r2SCAN predicts that tetragonal WPt2Ni (100) in #139 (5.7 Å slab) has an E_surf of 2.78 J m⁻².